Calculated properties

1. diamond-cubic Ge in Fd-3m, C on Ge's site next to a vacancy of Ge, at the measured lattice, charge -1, spin 1/2, about Cs symmetry, nucleus: Ge with 4 Ge at 2.44 to 2.46 Å, 5.8 Å from the atom with the most spin, mean of 2 alike: HSE06 (remark: sensitive to the k-mesh; the isotropic part lacks core polarization) ⁷³Ge Fermi contact hyperfine interaction -2.36 MHz, b(⁷³Ge) (hyperfine tensor with A∥ = a + 2b) -1.01 MHz
2. rutile GeO2 in No. 136, Os substitutional on Ge (Os_Ge), charge 0, spin 1, about D2h symmetry, nucleus: Ge with 6 O at 1.86 to 1.91 Å, 3.46 Å from the atom with the most spin, mean of 4 alike: r²SCAN on HSE06 geometries (remark: the isotropic part lacks core polarization) ⁷³Ge Fermi contact hyperfine interaction -3.94 MHz, b(⁷³Ge) (hyperfine tensor with A∥ = a + 2b) -0.21 MHz
3. zinc-blende Si0.5Ge0.5, Hg substitutional on Si (Hg_Si), an ordered alloy, charge +1, spin 3/2, about Td symmetry, nucleus: Ge with 4 Si at 2.40 Å, 6.08 Å from the atom with the most spin, mean of 12 alike: r²SCAN on HSE06 geometries (remark: the ground state is unsure; probably depends on the cell's size; sensitive to the k-mesh; the isotropic part lacks core polarization) ⁷³Ge Fermi contact hyperfine interaction -1.78 MHz, b(⁷³Ge) (hyperfine tensor with A∥ = a + 2b) -0.68 MHz